Task: estimate the r2SCAN result for Y4IrCu3 (space group Pmm2, no. 25).
Answer: nearest-neighbour spacing d(Cu–Cu) 2.60 Å, shortest Ir–Cu bond length 2.69 Å, shortest Y–Cu bond length 2.86 Å and shortest Y–Ir bond length 2.86 Å

Q: What does r2SCAN+rVV10 give for MgHfCl6 (space group P-31c, no. 163)?
A: The m_e* in the ab plane is 5.5 m_e and the m_e* along c is 21 m_e.